bare Si0.5Ge0.5(100), with buckled dimers (p(2×2)), recoil ejection of Ge from the surface, kick along the outward normal to the Ge atom, which has 1 Ge-Ge and 2 Ge-Si bonds to the surface and lies 0.01 Å below the highest atom, 1.22 nm² cell at 0 K; r2SCAN molecular dynamics (remark: not checked against measurements); threshold recoil energy 7.58 eV; threshold recoil energy as a multiple of the removal energy without relaxation 1.34
Si(111) with a monolayer of H in on-top sites (one per top-layer Si), recoil ejection of H from the surface, kick along the outward normal to the H atom, which has 1 H-Si bond to the surface and is outermost, 1.15 nm² cell at 0 K; r2SCAN molecular dynamics (remark: this method missed its lab check on differences between elements' cohesive energies); threshold recoil energy 3.55 eV; threshold recoil energy as a multiple of the removal energy without relaxation 1.01
O/TiN(100) at a coverage of 5.6 atoms/nm² on the initially bare surface, recoil ejection of O from the surface, kick along the outward normal to the O atom, which has 2 O-Ti bonds to the surface and is outermost, 0.71 nm² cell at 0 K; r2SCAN molecular dynamics (remark: not checked against measurements); threshold recoil energy 9.62 eV; threshold recoil energy as a multiple of the removal energy without relaxation 1.12
amorphous SiO2 with 2.1 OSiMe3 and 2.1 OH per nm², recoil ejection of CH3 from the surface, kick along the outward normal to the group CH3 as a whole, which has 1 C-Si bond to the surface and whose C lies 0.92 Å below the highest atom, 1.45 nm² cell at 0 K; r2SCAN molecular dynamics (remark: not checked against measurements; a learned potential made the glass; the threshold for a recoil of one of its atoms alone could be quite different); threshold recoil energy 4.83 eV; threshold recoil energy as a multiple of the removal energy without relaxation 1.13